compound & space group & method & remark & result \\
\hline
VRhInO$_6$ & P2$_1$ & r²SCAN & the magnetic order is undecided & largest atomic moment 0.47 μB; magnetisation 0.11 T; lead of parallel spins over the best other order 0.0 meV per magnetic atom \\
BaV4Sb12 & Im-3 & r²SCAN & - & largest atomic moment 2.16 μB; magnetisation 0.00 T; size of the spin polarisation at Fermi level 0.00 %; lead of parallel spins over the best other order -8 meV per magnetic atom \\
FeGeS$_2$ & C222 & r2SCAN+rVV10 & - & largest atomic moment 3.13 μB; magnetisation 0.00 T; lead of parallel spins over the best other order -200 meV per magnetic atom \\
IrRu$_2$O$_7$ & P2$_1$/c & r2SCAN+rVV10 & - & largest atomic moment 0.80 μB; magnetisation 0.00 T \\
NiB$_4$N$_4$ & Pmm2 & r²SCAN & the magnetic order is undecided & largest atomic moment 0.83 μB; magnetisation 0.10 T; size of the spin polarisation at Fermi level 47 %; lead of parallel spins over the best other order 0.0 meV per magnetic atom \\
Al$_2$Cu$_2$O$_5$ & Pna2$_1$ & r²SCAN & - & largest atomic moment 0.65 μB; magnetisation 0.00 T; lead of parallel spins over the best other order -2 meV per magnetic atom \\
La6NiAl4SiO18 & I4/mmm & HSE06 & - & largest atomic moment 1.70 μB; magnetisation 0.00 T; lead of parallel spins over the best other order -5 meV per magnetic atom \\
RuLu$_2$O$_6$ & P2$_1$2$_1$2$_1$ & r²SCAN & - & largest atomic moment 1.05 μB; magnetisation 0.21 T; lead of parallel spins over the best other order 4 meV per magnetic atom \\
IrYLaO$_5$ & Pmmn & r²SCAN & - & largest atomic moment 0.20 μB; magnetisation 0.04 T; size of the spin polarisation at Fermi level 18 %; lead of parallel spins over the best other order 5 meV per magnetic atom \\
Ti$_3$Ge & Fm$\bar{3}$m & r²SCAN & - & largest atomic moment 1.20 μB; magnetisation 0.33 T; size of the spin polarisation at Fermi level 25 %; lead of parallel spins over the best other order 98.8 meV per magnetic atom \\
Mg3MnVO5 & Cm & r2SCAN+U & - & largest atomic moment 4.20 μB; magnetisation 0.00 T; lead of parallel spins over the best other order -130 meV per magnetic atom \\
Al$_3$Fe$_3$Ba$_3$Li$_5$NaAs$_8$P & Pmmn & r²SCAN & - & largest atomic moment 2.84 μB; magnetisation 0.00 T; size of the spin polarisation at Fermi level 0.00 %; lead of parallel spins over the best other order -347.9 meV per magnetic atom \\
W$_4$Co$_6$TlLi$_5$Rb$_2$O$_{22}$ & P3 & r2SCAN+U & - & largest atomic moment 2.44 μB; magnetisation 0.00 T; lead of parallel spins over the best other order -67.6 meV per magnetic atom \\
CuCoIn2Se5 & Pm & r2SCAN+rVV10 & - & largest atomic moment 2.28 μB; magnetisation 0.00 T; size of the spin polarisation at Fermi level 9 %; lead of parallel spins over the best other order -90 meV per magnetic atom \\
CoMnW$_2$B$_2$ & Pmc2$_1$ & r²SCAN & - & largest atomic moment 2.30 μB; magnetisation 0.00 T; size of the spin polarisation at Fermi level 0.00 %; lead of parallel spins over the best other order -15.7 meV per magnetic atom \\
TiMn$_2$O$_6$ & Pmn2$_1$ & r²SCAN & - & largest atomic moment 2.45 μB; magnetisation 0.00 T; lead of parallel spins over the best other order -41 meV per magnetic atom \\
RuNi$_3$Sb$_3$ & Cmcm & r2SCAN+rVV10 & the magnetic order is undecided & largest atomic moment 0.60 μB; magnetisation 0.06 T; size of the spin polarisation at Fermi level 4 %; lead of parallel spins over the best other order 2 meV per magnetic atom \\
IrCrSi$_2$ & Pna2$_1$ & r²SCAN & the magnetic order is undecided & largest atomic moment 2.42 μB; magnetisation 0.00 T; size of the spin polarisation at Fermi level 0.00 %; lead of parallel spins over the best other order -3 meV per magnetic atom \\
RuCa$_2$O$_5$ & P2$_1$/c & r²SCAN & - & largest atomic moment 0.88 μB; magnetisation 0.00 T; lead of parallel spins over the best other order -8 meV per magnetic atom \\
Na$_3$NiAsO$_7$C & P2$_1$/m & HSE06 & - & largest atomic moment 1.72 μB; magnetisation 0.00 T; lead of parallel spins over the best other order -4 meV per magnetic atom \\
Ni$_2$CoZrP & Cmce & r2SCAN+rVV10 & the magnetic order is undecided & largest atomic moment 0.51 μB; magnetisation 0.08 T; size of the spin polarisation at Fermi level 27 %; lead of parallel spins over the best other order 2 meV per magnetic atom \\
PdCoSr & P2$_1$/m & r²SCAN & the magnetic order is undecided & largest atomic moment 2.10 μB; magnetisation 0.35 T; size of the spin polarisation at Fermi level 46 %; lead of parallel spins over the best other order 0.0 meV per magnetic atom \\
TiCuTeO$_5$ & P2$_1$/c & r2SCAN+rVV10 & - & largest atomic moment 0.66 μB; magnetisation 0.00 T; lead of parallel spins over the best other order -14.2 meV per magnetic atom \\
NbNiYO$_5$ & P$\bar{1}$ & r2SCAN+U & - & largest atomic moment 1.66 μB; magnetisation 0.00 T; lead of parallel spins over the best other order -47 meV per magnetic atom \\